Simulation summary

formula & symmetry & system & functional & remark & formation energy E$_f$ [eV] \\
\hline
orthorhombic Cd$_3$ZnS$_3$Se & Amm2, #38 & neutral native cadmium interstitial (Cd$_{\mathrm{i}}$), 32-atom cell, from the pure elements & DFT (PBEsol) & - & 2.23 \\
hexagonal Mn$_2$AuC & P6$_3$/mmc, #194 & neutral carbon vacancy (V$_{\mathrm{C}}$), 32-atom cell, from the pure elements & r²SCAN+rVV10 & doubtful: it includes the strain energy of another functional's geometry & 0.81 \\
TiMo3Se5Te3 & P1 & neutral Mo vacancy (site 1 of 3), 24-atom cell, from the pure elements & DFT-LDA & doubtful: it includes the strain energy of another functional's geometry & 4.27 \\
tetragonal Mg$_5$In$_4$Ga & P4/mmm, #123 & neutral gallium vacancy (V$_{\mathrm{Ga}}$), 40-atom cell, from the pure elements & PET-OMat-S (machine-learned potential) & doubtful: it relaxed to a cell whose proportions differ from the given one's by over 8% & 0.45 \\
rhombohedral cadmium selenide & R3m, #160 & neutral cadmium vacancy (V$_{\mathrm{Cd}}$) (site 1 of 3), 42-atom cell, Cd-rich & r2SCAN meta-GGA & - & 3.87 \\
trigonal MgPb$_2$SSe$_2$ & P3m1, #156 & neutral lead-on-sulfur antisite (Pb$_{\mathrm{S}}$), 24-atom cell, from the pure elements & PET-OMat-S (machine-learned potential) & - & 3.28 \\
monoclinic Ca$_3$Cu$_7$Ga$_2$ & C2/m, #12 & neutral copper-on-gallium antisite (Cu$_{\mathrm{Ga}}$), 36-atom cell, from the pure elements & HSE06 hybrid DFT & doubtful: it includes the strain energy of another functional's geometry & 0.44 \\
trigonal Ti$_3$FeS$_6$ & P$\bar{3}$1c, #163 & neutral titanium vacancy (V$_{\mathrm{Ti}}$) (site 2 of 2), 40-atom cell, from the pure elements & DFT (PBEsol) & - & 3.97 \\
tetragonal Ge$_3$Si$_5$ & P$\bar{4}$m2, #115 & neutral silicon-on-germanium antisite (Si$_{\mathrm{Ge}}$) (site 1 of 2), 32-atom cell, Ge-rich & DFT (PBEsol) & - & -0.06 \\
monoclinic LiZnCl$_3$ & C2/m, #12 & neutral zinc vacancy (V$_{\mathrm{Zn}}$), 30-atom cell, from the pure elements & rVV10 & - & 5.28 \\
triclinic Sn$_3$Si$_4$C$_3$ & P1, #1 & neutral carbon vacancy (V$_{\mathrm{C}}$) (site 3 of 3), 30-atom cell, from the pure elements & HSE06 hybrid DFT & doubtful: it includes the strain energy of another functional's geometry & -2.30 \\
orthorhombic Cd$_5$S$_2$Te$_3$ & Imm2, #44 & neutral cadmium vacancy (V$_{\mathrm{Cd}}$) (next to 4 Te), 30-atom cell, from the pure elements & PET-OMAD-S (machine-learned potential) & - & 2.19 \\